DFT results

* CaCu4Zn2 (I4/mmm): hybrid DFT (HSE06) (remark: doubtful: it includes the strain energy of another functional's geometry) ΔHf -0.12 eV/atom